Calculated properties

Formula; Symmetry; Functional; Largest atomic moment [μB]; Magnetisation [T]; Lead of parallel spins over the best other order [meV per magnetic atom]
Ca2GdO2(BO3); C2/m, #12; r2SCAN meta-GGA; 6.80; 0.00; -3
CuGaF6; P42nm; r2SCAN meta-GGA; 1.23; 0.00; -2